formula & space group & functional & result \\
\hline
anti-Ruddlesden-Popper Ba4Sb2O & I4/mmm & r2SCAN+rVV10 & number of electrons in occupied 2p states per O atom 5.3; centroid of the occupied O 2p PDOS (E$_{VBM}$ = 0) -2.73 eV \\
monoclinic Li$_{2}$Pb$_{2}$S$_{6}$U & C2/m & r2SCAN+rVV10 & number of electrons in occupied 3p states per S atom 4.6; centroid of the occupied S 3p PDOS (E$_{VBM}$ = 0) -1.84 eV \\
C1 N1 Sn1 Zr3 & P-3m1 & r2SCAN & number of electrons in occupied 4d states per Zr atom 2.8; mean energy of the filled zirconium 4d states measured from the Fermi level -3.15 eV; number of electrons in occupied 5s states per Sn atom 1.4; mean energy of the filled tin 5s states measured from the Fermi level -7.77 eV; number of electrons in occupied 5p states per Sn atom 2.7; mean energy of the filled tin 5p states measured from the Fermi level -3.25 eV \\
F4 O5 Sr3 Ti2 & I4/mmm & r2SCAN & number of electrons in occupied 3d states per Ti atom 2.0; centroid of the occupied Ti 3d PDOS (E$_{VBM}$ = 0) -3.82 eV; number of electrons in occupied 2p states per O atom 5.0; centroid of the occupied O 2p PDOS (E$_{VBM}$ = 0) -2.57 eV; number of electrons in occupied 2p states per F atom 5.7; centroid of the occupied F 2p PDOS (E$_{VBM}$ = 0) -3.81 eV \\